compound	symmetry	system	functional	remark	E_surf [J m-2]
orthorhombic Sc2GaN3	Immm, orthorhombic	(010) surface, 6.7 Å thick	PBE	-	1.0
WC-type vanadium(III) nitride	-	(11-20) surface, 8.2 Å thick	PBEsol	doubtful: it includes the strain energy of another functional's geometry	3.6